Calculated properties

Crystal  Space group  Case  Functional  Result
Ba3Ge4(010) surface  Immm  film thickness 5.0 Å  DFT-PBEsol  electronic DOS in a window of about ±0.2 eV centered on the Fermi energy 0.901 states/eV per atom
KInS(001) surface  Cmcm  film thickness 12.0 Å  HISS  electron affinity 2.70 eV